r²SCAN predicts that CsReF8 (cesium octafluororhenate(VII)) (P4/nmm) has a bulk modulus K of 16 GPa.